DFT results

cation-first Ga₃InPAs₃-on-GaAs heterojunction at a strain of +0% by VASP (LAK) (remark: positive if it keeps its carrier in the second material) => conduction band offset (CBO) -0.129 eV
cation-first GaAs-on-Ga₃InAs₄ heterojunction at a strain of +0.3% by HSE06 with PBE spin-orbit shift and PBE potential alignment (remark: positive if it keeps its carrier in the second material) => conduction band offset (CBO) 0.181 eV
AlIn3P4 on Ga4As3Sb at −0.5% strain, anion first, with Zn–Se pairs by our DFT code (PBE) (remark: positive if it keeps its carrier in the second material) => conduction band offset (CBO) -0.0308 eV
cation-first GaIn₃P₄-on-Ga₃InAs₄ heterojunction at a strain of +0.8% by our DFT code (PBE) (remark: positive if it keeps its carrier in the second material) => conduction band offset (CBO) 0.415 eV
Si₃Ge₅-on-GaAs stack (GaAs strain +0%, anion-first sequence) by our DFT code (LDA) (remark: positive if it keeps its carrier in the second material) => conduction band offset (CBO) -0.110 eV
cation-first Al₂In₂PAs₃-on-AlGaAsSb heterojunction at a strain of +1.2% by VASP (LAK) (remark: positive if it keeps its carrier in the second material) => conduction band offset (CBO) 0.300 eV